1. W(110) (clean surface), surface W atom (bonded to 10 W, and to W of the adsorbate; level with the adsorbate-free surface's top heavy atom) beside the adsorbed product of the step WF5* → WF4* + F* (earlier: WF6 dissociates at its bond to F), surface coverage 0.88 nm⁻²: r2SCAN on r2SCAN+rVV10 geometries (remark: the product may have lower forms) ground-state q_Bader(W) 0.06 e, q_Bader(W) with the core hole (hole charge included) -0.58 e
2. TaN [P-62m], W migration by the interstitial mechanism: DFT-r2SCAN Bader charge on W at the saddle point 0.90 e, local magnetic moment on W in the transition state 0 Bohr magnetons, relaxation volume ΔV_rel at the transition state 22.2 Å³, nearest tungsten-nitrogen distance at the transition state 2.12 angstrom, nearest tungsten-tantalum distance at the transition state 2.36 angstrom
3. extra W atom in organosilicate glass (SiCOH) with one methyl group to three Si, charge state +2, averaged over the lowest-energy site in each cell: DFT-r2SCAN (remark: the glass is a bond-switching model) Bader charge of W 1.92 e, total magnetic moment 2 Bohr magnetons
4. ZrC [Fm-3m], W migration by the interstitial mechanism: DFT-r2SCAN tungsten Bader net charge in the minimum-energy state 1.14 e, magnetic moment of the tungsten atom in the minimum-energy configuration 0 Bohr magnetons, defect-induced volume change upon relaxation, lowest-energy state 28.7 Å³, shortest W-C distance in the lowest-energy state 1.98 angstrom, shortest W-Zr distance in the lowest-energy state 2.52 angstrom
5. W interstitial in a-GeS2, charge state +1, averaged over the lowest-energy site in each cell: DFT-r2SCAN (remark: a learned potential made the glass; charge or spin leaves the guest in some cells; the guest binds to a flaw of the glass in some cells; an electronic state is unsure) Bader charge of W 1.77 e, total magnetic moment 1 Bohr magnetons
6. an extra W atom in amorphous SiO2, charge +2, mean over cells' lowest sites: DFT-r2SCAN (remark: a learned potential made the glass) Bader charge of W 1.57 e, total magnetic moment 3.5 Bohr magnetons
7. (NH2 + H)/AlN(10-10) (one Al-NH2 bond per top Al, one N-H bond per top N), W atom (bonded to 6 F, and to N of the surface) of intact adsorbed WF6, surface coverage 1.08 nm⁻²: r2SCAN on r2SCAN+rVV10 geometries (remark: at best metastable, as a reacted form is lower; a bond of the surface opens) ground-state q_Bader(W) 3.24 e
8. an extra W atom in amorphous Ga2O3, charge +5, mean over cells: DFT-r2SCAN (remark: a learned potential made the glass; a saddle is unconfirmed; charge or spin leaves the guest in some cells) Bader charge of W at the transition state of migration 2.88 e, net spin moment at the transition state of migration 1 Bohr magnetons, distance from W to its nearest atom at the transition state of migration 1.76 angstrom, strain energy of the amorphous host at the migration saddle point 17.97 eV
9. a-Al2O3 between two W(110) contacts (6.2 extra O/nm²), W atom (bonded to 1 O at 2.03 Å, 8 W at 2.58 to 3.26 Å and 1 Al at 3.22 Å; 2.1 Å from the defect's centre; in the electrode's outer plane) at an O vacancy (1.4 Å outside the electrode's outer plane) in a stack: DFT-r2SCAN (remark: one small model of the interface; the stack has a lower, rebuilt form) q_Bader(W) in the ground state 0.21 e
10. hydroxylated MgO(111) surface with 13.1 bridging OH groups per nm², W atom (bonded to 6 F, and to O of the surface) of intact adsorbed WF6, surface coverage 1.09 nm⁻²: r2SCAN on r2SCAN+rVV10 geometries (remark: at best metastable, as a reacted form is lower; a bond of the surface opens; less sure, as electrons probably drifted into a level that the hole pulls down) q_Bader(W) with the core hole (hole charge included) 3.18 e, number of electrons gained by the adsorbate on core-hole formation from Bader analysis, which overestimates the charge transfer 0.45